## reaction Ru(EtCp)(dmpd)* → Ru(dmpd)* + (EtCp)* on Ru(10-15) precovered with 1.2 dmpd per nm², 1.69 nm² cell, dmpd: 2,4-dimethylpentadienyl
harmonic transition-state theory on RPBE//rev-vdW-DF2 results
remark: the barrier may be far too high, as the path may not begin at the reactant's lowest pose; may be too fast, as any rise to the separated fragments isn't counted; the reactant is unbound in this method, so this means little
base-10 logarithm of the forward reaction rate constant in s⁻¹ at 200 °C: 3.8
base-10 logarithm of the forward reaction rate constant in s⁻¹ at 300 °C: 5.4
base-10 logarithm of the forward reaction rate constant in s⁻¹ at 400 °C: 6.5

## 4H-silicon carbide in P6_3mc, #186, Ti_Si–S_C center, 4H polytype, charge +1, spin 1/2, on the quasi-cubic site of C and the quasi-cubic site of Si, about Cs symmetry, nucleus: S with 3 Si at 2.17 to 2.19 Å and 1 Ti at 2.39 Å, part of the defect, 2.39 Å from the atom with the most spin
hybrid DFT (HSE06) results
remark: not fully relaxed; the isotropic part lacks core polarization
isotropic ³³S hyperfine constant: -10.1 MHz
uniaxial hyperfine constant (A∥ − a)/2 of sulfur-33: 0.26 MHz

## SiO2(101) surface (α-cristobalite) bearing 4.9 OH/nm² as single silanols, reaction O-MoCl4* + H2O2 → O-MoCl3(OOH)* + HCl (co-reactant's ligand exchange; following O-H* + MoCl5 → O-MoCl4* + HCl; the grafted Mo is bonded to one O of the surface), surface cell area 1.63 nm²
transition-state theory on r²SCAN+rVV10 results
remark: this method missed its lab check on barriers; a lower path may exist; the products lie above the transition state; the saddle may be that of another motion
log10(k/s⁻¹) from the adsorbed state at 400 °C: 8.3

## monoclinic hafnia, point defect Rh_Hf, q = +1, S = 1, approximate C1 symmetry
r²SCAN on HSE06 geometries results
net spin magnetization summed over all Hf sites: 0.00 electrons
net spin magnetization summed over all O sites: 0.91 electrons
net spin magnetization summed over all Rh sites: 1.08 electrons

## a-In-Zn-O (cation ratio In:Zn = 5:1), O atom (bonded to 2 In and 2 Zn; to 3 In and 1 Zn without the defect; 2.76 Å from the defect) at an O vacancy holding two H (charge 0; as two H on metals; the missing O was bonded to 3 In; nearest metals In at 1.8 Å, In at 2.2 Å, In at 2.3 Å, In at 3.1 Å and In at 3.3 Å)
DFT (r2SCAN) results
remark: not checked against measurements; a learned potential made the glass; includes a lasting rearrangement of the glass; with the core hole its sign may differ
initial-state contribution to the O 1s binding energy shift from the average over O atoms in the defect-free film: -0.23 eV
initial-state chemical shift of the O 1s XPS binding energy from the same atom's defect-free value: -0.12 eV

## the gas-phase protolysis ScCp2Cl + N2H4 → Sc(NH2NH)CpCl + CpH
transition-state theory with Eckart tunneling on PW6B95-D3(BJ)//ωB97X-D3(BJ) results
remark: the same calculation in ωB97M-V missed its lab check on rates
log₁₀ of the rate coefficient in cm³ molecule⁻¹ s⁻¹ at 100 °C in the high-pressure limit: -23.4
log₁₀ of the rate coefficient in cm³ molecule⁻¹ s⁻¹ at 200 °C in the high-pressure limit: -21.6
log₁₀ of the rate coefficient in cm³ molecule⁻¹ s⁻¹ at 300 °C in the high-pressure limit: -20.4
log₁₀ of the rate coefficient in cm³ molecule⁻¹ s⁻¹ at 400 °C in the high-pressure limit: -19.5

## bare a-Al2O3, surface Al atom (bonded to 3 O, and to C of the adsorbate; 0.1 Å below the adsorbate-free surface's top heavy atom) beside intact adsorbed AlMe3, 0.90 nm⁻² coverage
HSE06 ΔSCF on r²SCAN+rVV10 geometries results
remark: its lab check passed, but had no case like this; one small patch, and a learned potential made the glass; its calibration, in a metal, may not carry over; at best metastable, as a reacted form is lower
BE(Al 2p3/2) relative to E_vac of the surface prior to adsorption (single-line experimental calibration): 79.48 eV

## VSi2 in P6222, cleavage on the (0001) plane, C40 structure, cut between atomic planes 2.11 Å apart, with V and Si outermost on both sides
DFT (r2SCAN) results
remark: r2SCAN probably overstates the clean faces' magnetism
traction at a rigid opening displacement of 1.05 Å: 20.2 GPa
traction at a rigid opening displacement of 1.4 Å: 9.60 GPa
traction at a rigid opening displacement of 1.9 Å: 3.87 GPa
traction at a rigid opening displacement of 2.6 Å: 1.71 GPa
traction at a rigid opening displacement of 3.6 Å: 0.59 GPa

## silicon, Bi_Si–Au_Si center, charge +1, spin 3/2, about C3v symmetry, nucleus: Si with 4 Si at 2.35 to 2.36 Å, 5.69 Å from the atom with the most spin, mean of 3 alike
DD-PBE0 on HSE06 geometries results
remark: the ground state is unsure; the isotropic part lacks core polarization
A_iso(²⁹Si): -6.21 MHz
axial component b of the ²⁹Si hyperfine tensor (A∥ = a + 2b): -1.76 MHz

## Mg ad-cluster of 3 atoms on Cu(100), energetically preferred 3D or upright adsorption geometry
r²SCAN+rVV10 results
remark: the program warned about an electronic state
minimum intra-cluster Mg-Mg bond length: 2.99 Å
shortest bond length to surface Cu: 2.63 Å
overall charge state of the cluster from Bader charge analysis: 1.16 e
Hirshfeld net spin population N↑ − N↓ of the cluster: 0.3 μB
cluster adhesion energy referenced to the unrelaxed gas-phase cluster in its supported shape (positive means bound): 2.70 eV

## Co(0001) (clean), band of the C-H stretch of CH bonded to two C and two Co (one mode per cell) at the reacting site after the step aniline → NHPh* + H* (aniline dissociates at a bond to H), 0.8 nm² supercell
DFT (PBEsol) results
remark: the product may have lower forms
mean bond distance of the stretching bonds: 1.118 Å

## a-In-Ga-O (cation ratio In:Ga = 3:1), In atom (bonded to 5 O; 3.98 Å from the defect) at interstitial H (charge +1; as a hydroxyl; nearest metals In at 2.5 Å, In at 2.7 Å, In at 2.9 Å, In at 3.0 Å and In at 3.1 Å)
LAK on r²SCAN geometries results
remark: such values missed their lab check, which had only other elements; a learned potential made the glass; the sign means little, as η is near 1
nuclear quadrupole interaction constant C_Q(¹¹⁵In): -178 MHz

## β-silicon nitride in P6_3/m, #176, point defect Ta_i, total magnetic moment 0 μB for q = -1 and 1 μB for q = -2, metastable configuration at q = -1
hybrid DFT (HSE06) results
remark: one charge is never the lowest (negative U); a lower electronic state was found; the same atoms are lower as another defect; such energies were too low in their lab check
photon energy of vertical emission on electron capture at charge -1, if radiative: 1.25 eV
E_opt (vertical), electron photoionization to the conduction band from charge -2: 2.36 eV
vertical emission energy for radiative hole capture at charge state -2: 3.40 eV
E_opt (vertical), hole photoionization to the valence band from charge -1: 4.52 eV

## cubic diamond (carbon), O_C–Al_C center, charge 0, spin 1/2, about Cs symmetry, nucleus: C with 4 C at 1.53 to 1.54 Å, 3.7 Å from the atom with the most spin, mean of 2 alike
DD-PBE0 on HSE06 geometries results
carbon-13 contact hyperfine coupling: 11.5 MHz
b(¹³C) (where A∥ = a + 2b): 1.49 MHz
Voronoi spin population of the atom: 0.011 electrons

## adsorbed CHCCCHCHO on Ir(100)
optB88-vdW//rev-vdW-DF2 results
remark: the same calculation in rev-vdW-DF2 missed its lab check
formation energy w.r.t. CH4(g) + H2O(g) + H2(g): 5.21 eV

## reaction Rh(acac)(cod)* → Rh(cod)* + acac* on Rh(211) precovered with 7.3 CO per nm², 1.78 nm² cell, acac: acetylacetonate, cod: 1,5-cyclooctadiene
harmonic transition-state theory on r²SCAN+rVV10//rev-vdW-DF2 results
remark: the same calculation in rev-vdW-DF2 missed its lab check on clean surfaces' barriers; no saddle, and the path may rise further; the slab's lower magnetic state isn't used; may be too fast, as any rise to the separated fragments isn't counted
base-10 logarithm of the forward reaction rate constant in s⁻¹ at 200 °C: 6.7
base-10 logarithm of the forward reaction rate constant in s⁻¹ at 300 °C: 7.7
base-10 logarithm of the forward reaction rate constant in s⁻¹ at 400 °C: 8.5
log10 of the reactive sticking probability at 300 °C, assuming no blocking by the layer: 0.0

## amorphous In-Zn oxide (In:Zn = 1:1), O atom (bonded to 2 In and 2 Zn; 2.54 Å from the defect) at an O vacancy holding one H (charge -1; as H on metal; the missing O was bonded to 1 In and 2 Zn; nearest metals Zn at 1.7 Å, In at 1.9 Å, Zn at 2.0 Å, Zn at 3.1 Å and Zn at 3.4 Å)
DFT (r2SCAN) results
remark: such values missed their lab check; a learned potential made the glass; it may ionize in a larger cell; metals trap two of the electrons, and in HSE06 such forms are almost never as stable as charge +1
¹⁷O quadrupole coupling constant (C_Q): -1.03 MHz
ηQ: 0.84

## OH(ads) on clean Re(0001), 0.95 intact molecules per nm²
r²SCAN+rVV10 results
deformation energy of the substrate: 0.23 eV
distortion energy of the adsorbate, E_dist,ads: 0.01 eV
interaction energy between the deformed adsorbate and the deformed surface: -4.16 eV
adsorption energy contribution from nonlocal vdW correlation: -0.17 eV
ΔZPVE upon adsorption: 0.14 eV
ω_max of the adsorbate (harmonic): 3791 cm⁻¹

## the gas-phase dissociative electron attachment e⁻ + GeF(hmds) → Ge(hmds)⁻ + F, hmds: bis(trimethylsilyl)amido
r²SCAN-D4//ωB97X-D3(BJ) results
remark: not checked against measurements
thermochemical threshold Eth(0 K): 4.58 eV

## magnesium oxide, N_O–Al_Mg center, charge 0, atom: Mg with 1 N at 2.07 Å and 5 O at 2.11 to 2.14 Å, 2.1 Å from the defect
PBEsol ΔSCF on r²SCAN geometries results
remark: such values missed their lab check, which had only other elements; the frozen core may make Mg's shifts 10 to 20% too large
Mg 2p XPS chemical shift relative to the defect-free host: -0.50 eV

## a-Ga-Zn-O (cation ratio Ga:Zn = 1:2), Ga atom (bonded to 4 O; 3.94 Å from the defect) at interstitial H (charge +1; as a hydroxyl; nearest metals Ga at 2.4 Å, Zn at 2.5 Å, Zn at 2.5 Å, Zn at 2.7 Å and Zn at 2.7 Å)
LAK on r²SCAN geometries results
remark: such values missed their lab check; a learned potential made the glass; includes a lasting rearrangement of the glass
⁷¹Ga C_Q: 16.6 MHz

## bare Al(111), band of the skeletal bend at N bonded to Al, two C and Hf (mixed with the Hf-N stretch of N bonded to Al, two C and Hf; Al-N stretch of N bonded to Al, two C and Hf; the lower in wavenumber of 2 such; one mode per cell) at the reacting site after the step Hf(NMe2)4 → Hf(NMe2)3* + NMe2*, 1.1 nm² cell
r²SCAN+rVV10 results
remark: not checked against measurements; the product may have lower forms
surface-normal component of the infrared intensity per cell: 1.8 km/mol

## amorphous In-Ga-Zn oxide (In:Ga:Zn = 1:3:6), O atom (neighbours Ga at 1.82 Å (which has 4 O), Zn at 1.91 Å (4 O), In at 2.08 Å (4 O); 3.29 Å from the defect) at an O vacancy holding two H (charge 0; as two H on metals; the missing O was bonded to 4 Zn; nearest metals Zn at 1.8 Å, Zn at 2.1 Å, Zn at 2.4 Å, Zn at 2.8 Å and Ga at 3.4 Å)
r²SCAN ΔSCF results
remark: not checked against measurements; a learned potential made the glass
O 1s core-level binding energy shift relative to the O average in the defect-free film: 0.46 eV

## Ta(110) (clean surface), surface Ta atom (bonded to 10 Ta, and to 2 Cl of the adsorbate; 0.2 Å above the adsorbate-free surface's top heavy atom; one of 2 alike) beside the adsorbed product of the step TiCl3* → TiCl2* + Cl* (earlier: TiCl4 dissociates at its bond to Cl), 0.81 nm⁻² coverage
RPBE ΔSCF on r²SCAN+rVV10 geometries results
remark: its lab check passed, but had no case like this; may be in another magnetic state; the product may have lower forms
BE(Ta 4f7/2) relative to the Fermi edge with single-line experimental calibration: 22.33 eV
binding energy offset of the tantalum 4f7/2 photoemission peak from the substrate's own peak: 0.76 eV

## reaction Ti(N(CH3)2)2Cl2* → Ti(N(CH3)2)Cl2* + N(CH3)2* on Si-terminated C54-TiSi2(111) precovered with 7.3 CH3 per nm², 1.36 nm² surface supercell
harmonic transition-state theory on RPBE//rev-vdW-DF2 results
remark: the layer has a lower arrangement that the search missed; the surface itself rearranges; counts from the reactant's rearranged layer; the top may be too high, as its layer is in a higher form than the reactant's; may include a further rebuilding of the surface; a lower path, on which other bonds change too, may exist; may be too fast, as any rise to the separated fragments isn't counted
log10 of the reactive sticking probability at 300 °C, assuming no blocking by the layer: -63.1

## C substituting for O, with H added, near the a-HfO2/a-In3GaZn2O8 interface, depth in a-In3GaZn2O8 = 0.5 Å, relative to interface 1
hybrid DFT (HSE06) results
remark: one site in one model; a metastable level; the glass itself may hold the carrier; this method missed its lab check
+2/+1 trap level above the valence band edge of amorphous In3GaZn2O8: 2.02 eV
0/-1 trap level above the valence band edge of amorphous In3GaZn2O8: 1.95 eV

## the reactant complex of the gas-phase insertion IrH(PF3)4 + SiH2 → Ir(SiH3)(PF3)4, singlet
ωB97X-D3(BJ) results
Ir-H internuclear distance for the bond broken in going from reactants to products: 1.62 Å
Mayer bond index of the Ir-H bond that the reaction cleaves: 0.70
Ir–Si distance (bond formed in the reaction): 2.76 Å
MBO of the Ir–Si bond that forms in the reaction: 0.44
Si–H distance (bond formed in the reaction): 3.34 Å
MBO of the Si–H bond that forms in the reaction: 0.00

## gas-phase protolysis NbH3Cp2 + CH3OH → NbH2(CH3O)Cp2 + H2
transition-state theory with Eckart tunneling on ωB97M-V//ωB97X-D3(BJ) results
remark: this method missed its lab check on rates
log₁₀ of the rate coefficient in cm³ molecule⁻¹ s⁻¹ at 100 °C in the high-pressure limit: -35.7
log₁₀ of the rate coefficient in cm³ molecule⁻¹ s⁻¹ at 200 °C in the high-pressure limit: -31.2
log₁₀ of the rate coefficient in cm³ molecule⁻¹ s⁻¹ at 300 °C in the high-pressure limit: -28.2
log₁₀ of the rate coefficient in cm³ molecule⁻¹ s⁻¹ at 400 °C in the high-pressure limit: -26.0

## amorphous In-Ga-Zn oxide (In:Ga:Zn = 1:1:2), H atom (neighbours Zn at 1.69 Å (which has 3 O), Zn at 1.75 Å (4 O); nearest O at 2.57 and 2.82 Å) at an O vacancy with one H 4.7 Å away (charge 0; as H on metal; the missing O was bonded to 1 In and 2 Zn; the metals nearest to the vacant site are In at 1.6 Å, Zn at 2.2 Å, Zn at 2.4 Å, Zn at 3.1 Å and Ga at 3.4 Å)
LAK on r²SCAN geometries results
remark: a learned potential made the glass; it may ionize in a larger cell; this form is never the stable one in HSE06
site-projected s spin magnetisation (PAW sphere): 0.003 electrons

## freestanding AlN thin film with (0001) orientation and 6 cation layers derived from the wurtzite structure (P63mc), (2×2) cell, NH2⁻(ads) on the (+) face, H⁺(ads) on the (−) face, 1 of each per 33 Å²
r²SCAN on r²SCAN+rVV10 geometries results
remark: not checked against measurements; unsure, as the film's gap is nearly or fully closed in r2SCAN+rVV10; without spin, though a triplet is lower in r2SCAN+rVV10; includes the effect of the field from its faces' net charge; it may have no barrier to the lower form; only metastable
surface excess energy per unit area relative to the parent crystal and gaseous NH3 at 0 K, averaged over both sides: 2.552 J m-2
energy relative to bulk wurtzite (P63mc) and isolated NH3 at 0 K: 442.3 meV per cation

## monoclinic ZrO2 in P21/c, Si on Zr's site next to Si on Zr's site, charge +1, spin 1/2, about C1 symmetry, nucleus: Zr with 7 O at 2.04 to 2.37 Å, 2.16 Å from the atom with the most spin
hybrid DFT (HSE06) results
remark: the isotropic part lacks core polarization
⁹¹Zr dipolar hyperfine term T (A∥ = a_iso + 2T): -0.40 MHz

## amorphous phase of WO3, reaction W-O + H2S → W-SH + H-O of one molecule with one W-O bond, for one representative 1.93 Å W–O bond, attacked W coordinated by 6 O, leaving O by 2 W, W–O–W angle 109°
r²SCAN+rVV10 results
remark: a learned potential made the glass; its cells are open ones, with large voids; the attacked bond doesn't fully break
reaction-energy zero-point correction ΔZPE (free gas and pristine glass as reference): 0.16 eV